Simulation summary

TaNbO5 [C2/m], uniaxially strained by -2% along [010]
functional: GGA-PBE
calculated band-gap energy: 2.12 eV